Simulation summary

Si3N4 (amorphous, 4.3 F and 4.3 NH per nm² of surface), (cyclopentadienyl)tris(dimethylamido)hafnium adsorbed, A = 1.16 nm², P = 10 Pa
functional: transition-state theory on ωB97M-V//r2SCAN+rVV10
remark: not checked against measurements; one patch of a glass that a learned potential made; the adsorbed molecule has a nearly broken bond; the slab has a lower form
log10 of the equilibrium fractional coverage by the intact molecule at 250 °C, ignoring reactions: -7.0

amorphous SiO2 surface bearing 4.1 OH groups per nm², dicarbonyl(cyclopentadienyl)(ethyl)ruthenium adsorbed, A = 1.45 nm², P = 10 Pa
functional: transition-state theory on HSE06-D3(BJ)//r2SCAN+rVV10
remark: not checked against measurements; one patch of a glass that a learned potential made; the slab has a lower form
log10 of the equilibrium fractional coverage by the intact molecule at 250 °C, ignoring reactions: -5.0

amorphous Al2O3 surface bearing 7.2 OH groups per nm², MoO2Cl2 adsorbed on a full inhibitor layer of iodoethane (bound by EtI + H* → C2H5* + HI; 4.5 per nm²), A = 1.11 nm², P = 10 Pa
functional: transition-state theory on ωB97M-V//r2SCAN+rVV10
remark: not checked against measurements; one patch of a glass that a learned potential made; the slab has a lower form; with estimated vibrations
log10 of the equilibrium fractional coverage by the intact molecule at 400 °C, ignoring reactions: -6.0

clean (110) surface of tungsten, HfCl4 adsorbed on a full inhibitor layer of 1-hexene (bound by BuCHCH2 → C6H11* + ½ H2; 3.4 per nm²), less one molecule per cell,, A = 1.48 nm², P = 10 Pa
functional: transition-state theory on rev-vdW-DF2//r2SCAN+rVV10
remark: not checked against measurements; it binds more strongly between the inhibitors; rates may be too high at low temperature; with estimated vibrations
log10 of the equilibrium fractional coverage by the intact molecule at 250 °C, ignoring reactions: -8.1

clean (0001) surface of ruthenium, (1,3-cyclohexadiene)(p-cymene)ruthenium adsorbed on a full inhibitor layer of bis(dimethylamino)dimethylsilane (bound by SiMe2(NMe2)2 → SiC6H17N2* + ½ H2; 1.9 per nm²), A = 1.57 nm², P = 10 Pa
functional: transition-state theory on optB88-vdW//r2SCAN+rVV10
remark: not checked against measurements; with estimated vibrations
log10 of the equilibrium fractional coverage by the intact molecule at 250 °C, ignoring reactions: -6.7

amorphous HfO2 surface bearing 6.7 OH groups per nm², butanethiol adsorbed, A = 1.19 nm², P = 10 Pa
functional: transition-state theory on optB88-vdW//r2SCAN+rVV10
remark: not checked against measurements; one patch of a glass that a learned potential made
log10 of the equilibrium fractional coverage by the intact molecule at 250 °C, ignoring reactions: -3.3

pristine (100) surface of TiN, MoO2Br2 adsorbed on a full inhibitor layer of butanethiol (bound by BuSH → C4H9S* + ½ H2; 5.6 per nm²), less one molecule per cell,, A = 1.78 nm², P = 10 Pa
functional: transition-state theory on r2SCAN+rVV10
remark: not checked against measurements; it binds more strongly between the inhibitors; its electronic state is in doubt; rates may be too high at low temperature; the reference layer relaxed to a lower form; with estimated vibrations
log10 of the equilibrium fractional coverage by the intact molecule at 400 °C, ignoring reactions: -10.4

clean (111) surface of copper, bis(cyclopentadienyl)cobalt adsorbed on a full inhibitor layer of butanethiol (bound by BuSH → C4H9S* + ½ H2; 6.1 per nm²), less one molecule per cell,, A = 1.48 nm², P = 10 Pa
functional: transition-state theory on rev-vdW-DF2//r2SCAN+rVV10
remark: not checked against measurements; with estimated vibrations
log10 of the equilibrium fractional coverage by the intact molecule at 250 °C, ignoring reactions: -9.5

clean (110) surface of molybdenum, tetrakis(dimethylamido)hafnium adsorbed on a full inhibitor layer of acetic acid (bound by AcOH → C2H3O* + O* + ½ H2; 3.9 per nm²), A = 1.54 nm², P = 10 Pa
functional: transition-state theory on rev-vdW-DF2//r2SCAN+rVV10
remark: not checked against measurements; with estimated vibrations
log10 of the equilibrium fractional coverage by the intact molecule at 250 °C, ignoring reactions: -8.8